DFT results

Zn5STe4 (space group Imm2), (100) surface, 8.4 Å film by Stillinger-Weber (force field) -> E<sub>surf</sub> 0.76 J/m²
AlSc<sub>4</sub>YN<sub>6</sub> (space group C2/m, #12), (100) slab, film 9.5 angstroms in thickness by DFT (LDA) (remark: doubtful: it includes the strain energy of another functional's geometry) -> E<sub>surf</sub> 2.87 J/m²
CuRh<sub>3</sub>Sc<sub>4</sub> (space group P4/mmm, #123), (110) slab, film 6.7 angstroms in thickness by DFT-r2SCAN -> E<sub>surf</sub> 1.63 J/m²
Si5CGe4 (space group Cm), (010) surface, 7.5 Å film by PET-MAD-S 1.6 (machine-learned potential) -> E<sub>surf</sub> 1.30 J/m²
BaPt (space group P63/mmc), (11-20) surface, 10.0 Å film by DFT-r2SCAN -> E<sub>surf</sub> 0.69 J/m²
W<sub>6</sub>Ta (space group I4/mmm, #139), (101) slab, film 9.4 angstroms in thickness by EAM (force field) -> E<sub>surf</sub> 2.87 J/m²
CrB-type YGe, (100) slab, film 6.4 angstroms in thickness by DFT-HSE06 (remark: doubtful: it includes the strain energy of another functional's geometry) -> E<sub>surf</sub> 1.64 J/m²
CoU (space group I2<sub>1</sub>3, #199), (110) slab, film 8.8 angstroms in thickness by DFT-PBEsol -> E<sub>surf</sub> 2.25 J/m²
Ti<sub>8</sub>C<sub>2</sub>N (space group C2/m, #12), (001) slab, film 9.0 angstroms in thickness by OFR2 (remark: doubtful: it includes the strain energy of another functional's geometry) -> E<sub>surf</sub> 1.98 J/m²
TiSe (space group P-6m2), (11-20) surface, 6.7 Å film by DFT-r2SCAN -> E<sub>surf</sub> 1.23 J/m²
NbTiSi<sub>4</sub> (space group C2/m, #12), (001) slab, film 14.3 angstroms in thickness by DFT-r2SCAN -> E<sub>surf</sub> 1.59 J/m²
AlCrTi<sub>4</sub>N<sub>2</sub> (space group P-6m2, #187), (11-20) slab, film 7.3 angstroms in thickness by DFT-PBEsol -> E<sub>surf</sub> 2.26 J/m²